## AlFeAc2O6 (P4/mbm)
r²SCAN+U results
D_calc: 8.68 g cm⁻³
decomposition energy (negative if stable): 9 meV atom⁻¹

## ZrNpBaCsO6 (P4/nmm)
DFT-r2SCAN results
atomic volume: 15.8 Å^3/atom

## Pt2ThLu (Pmn2_1)
DFT-r2SCAN results
D_calc: 14.66 g cm⁻³
cohesive energy per atom: 6.74 eV atom⁻¹
electronic DOS g(E_F): 0.733 per eV per atom

## AlZn2La (Cmcm)
DFT-PBE results
formation energy: -0.38 eV atom⁻¹

## Li2Mg3Te4 (P-42m)
HSEsol results
theoretical smallest direct band-gap energy E_g,dir: 3.15 eV
D_calc: 3.75 g cm⁻³
decomposition energy (negative if stable): 40 meV atom⁻¹

## FeCuK2F6 (I4/mmm)
r²SCAN+U results
D_calc: 3.78 g cm⁻³
decomposition energy (negative if stable): 27 meV atom⁻¹

## tetragonal W5Si3
DFT-PBE results
atomic volume: 14.5 Å^3/atom

## Pd3K2Te4 (Fmmm)
DFT-HSE06 results
theoretical bandgap: 0.72 eV